Computed values

With HSE06, we obtain for Cs2Sr2HfTi2O8F2 [Fmm2] a calculated Eg of 4.34 eV. Calculations on the zinc vanadium oxide ZnV7O17 [P2] with r2SCAN+U yield a ρ_calc of 3.13 g cm⁻³ and an energy above the convex hull of competing phases of 18 meV atom⁻¹.